{"compound": "amorphous La0.6Y0.4O1.5/GaN stack", "method": "r2SCAN with hybrid band edges", "remark": "a learned potential made the glass", "valence band offset (barrier for holes) [eV]": 0.272}
{"compound": "rhombohedral Y2C(0001) on top of tetragonal CuGaTe2(103)", "method": "r2SCAN+rVV10", "remark": "this method failed a lab check: work of separation", "separation work [J/m²]": 2.22}
{"compound": "TiZn2/AlAs(001)", "method": "r2SCAN with HSE06 band edges", "remark": "this method failed its lab check", "n-type Schottky barrier height [eV]": 0.93, "p-type Schottky barrier height [eV]": 1.06}
{"compound": "F-43m BeTe(110) on F-43m CdS(110)", "method": "r2SCAN+rVV10 with HSE06 band edges", "valence band offset (BeTe relative to CdS) [eV]": 1.22}
{"compound": "Cl as an interstitial at the interface of C49-TiSi2(010) on Si(001)", "system": "1.69×10¹⁴ per cm²", "method": "DFT-r2SCAN", "remark": "another sort of site lies lower; a lone dopant may differ; an idealized interface; this method failed its lab check", "electron Schottky barrier height [eV]": 0.58, "p-type Schottky barrier height [eV]": 0.20}
{"compound": "cubic Cu3Au(111) on top of hexagonal Pt2Si3(0001)", "method": "r2SCAN+rVV10", "separation work [J/m²]": 2.50, "shortest interfacial contact distance [Å]": 2.27, "Φ(Cu3Au) − Φ(Pt2Si3) [eV]": 0.69}
{"compound": "amorphous Si0.9Ga0.1O1.42N0.35 on Si", "method": "dielectric-dependent PBE0", "remark": "a learned potential made the glass; this method failed its lab check", "theoretical electronic band gap of the insulating layer [eV]": 7.387}
{"compound": "rhombohedral RbSmO2(10-14) grown on tetragonal BaMoO4(112)", "method": "r2SCAN+rVV10 with HSE06 band edges", "remark": "4f levels left out", "valence band offset (RbSmO2 relative to BaMoO4) [eV]": 1.64, "conduction band offset (RbSmO2 relative to BaMoO4) [eV]": 1.00}
{"compound": "cubic PaN(100) on top of orthorhombic NaMgF3(101)", "method": "r2SCAN+rVV10", "remark": "this method failed a lab check: work of separation", "separation work [J/m²]": 0.78}
{"compound": "amorphous Al2O3/crystalline CrMo interface, with 4.5 interfacial O atoms per nm²", "method": "DFT-r2SCAN", "remark": "a learned potential made the glass", "Φm,vac (separated metal slab) [eV]": 4.914, "W_sep (unrelaxed) [J/m²]": 1.628}
{"compound": "Pca21 ZrO2(210) on Pnnm FeAs2(010)", "method": "r2SCAN+rVV10 with HSE06 band edges", "valence band offset (ZrO2 relative to FeAs2) [eV]": -2.02, "conduction band offset (ZrO2 relative to FeAs2) [eV]": 2.15}
{"compound": "amorphous Y0.7La0.3O1.5 on GaN", "method": "r2SCAN with hybrid band edges", "remark": "a learned potential made the glass", "valence band offset (barrier for holes) [eV]": 0.744}
{"compound": "Ni(111)/W-terminated W2B(001) stack", "method": "r2SCAN+rVV10", "interfacial spacing d [Å]": 2.05}
{"compound": "TiC/InGaP2(110)", "method": "r2SCAN with HSE06 band edges", "remark": "this method failed a lab check: a barrier's change between two contacts on one III–V crystal; this method failed a lab check: a barrier's change between two nitrides or other such compounds on Si or Ge", "n-type Schottky barrier height [eV]": 0.78, "p-type Schottky barrier height [eV]": 0.96}
{"compound": "HfC/SiGe(110)", "method": "r2SCAN with HSE06 band edges", "remark": "this method failed its lab check", "n-type Schottky barrier height [eV]": 0.53, "p-type Schottky barrier height [eV]": 0.50}
{"compound": "amorphous Sm0.8Sc0.2O1.5/4H-SiC stack", "method": "DFT-r2SCAN", "remark": "a learned potential made the glass", "dielectric layer mass density [g/cm^3]": 6.464, "ε∞ of the gate dielectric": 3.983}